First-principles data

* Ta$_2$InCuS$_4$ (P3m1): HSE theoretical band gap 0.00 eV
* YNdSeS$_2$ (Pnma): HSE06+D3 density 5.57 g/cm³, energy above competing phases -16 meV/atom